Calculated properties

formula, space group, case, functional, remark, result
Al₂Pd₅Si (041) surface, "Pbam, #55", -, DFT-LDA, -, work function 5.2 eV
Ti₃Sc₂Si₄ (001) surface, "P2₁/c, #14", -, r2SCAN+rVV10, -, surface energy 2.2 J/m2
VSn₃Cu₈Se₄S₈, "Cm, #8", -, r2SCAN meta-GGA, -, density 5.02 g/cm³; energy above competing phases 67 meV/atom; cohesive energy 3.74 eV/atom; states at Fermi level 0.18 per eV per atom
Zr₄HfN₆, "C2/m, #12", -, DFT (PBEsol), -, volume 13 Å³/atom
SnBaLi₂Te₄, "I-42m, #121", -, r2SCAN+rVV10, -, bulk modulus 28 GPa
Al₂GaSb₃, "Cc, #9", -, HSE06 hybrid DFT, -, calculated band gap 1.6 eV
Cs₃RaCu₄S₈O₃₂, "P1, #1", -, r2SCAN+U, the magnetic order is undecided, magnetic moment 0.1 μB/atom
HoCuGe, P63mc, (10-12) surface, r2SCAN meta-GGA, -, surface energy 1.4 J/m2